Computed values

Formula, Symmetry, System, Functional, Result
Sn₃NiBa, I4mm, -, HISS+SOC, volume per atom 25 A^3/atom
1T-VSe₂, -, strained +3% in shear between [11̄00] and [112̄0], rVV10, net magnetization 0.3 Bohr magnetons per atom
Ca2Sc3GaTe8, Pm, -, r²SCAN, theoretical Eg 1.0 eV
CH₅NO₂, Pc, under 2 GPa, rVV10, volume per atom 8 A^3/atom